Computed values

We ran r2SCAN on N at an interstitial site in the Σ3(111)[1-10] symmetric tilt grain boundary of bcc Mo (coverage of 1 N per 0.17 nm² of grain boundary, loaded in tension perpendicular to the boundary at 0 K without Poisson contraction, 30-site bicrystal supercell with a smallest lateral dimension of 4.5 Å and boundaries separated by 14 Å, strain referenced to the pristine bicrystal's length) and found that its distance between the Mo-N neighbours that the load stretches most (at 0% strain) is 2.11 Å and its radius of the largest void, to the nearest nucleus (at 0% strain) is 1.9 Å.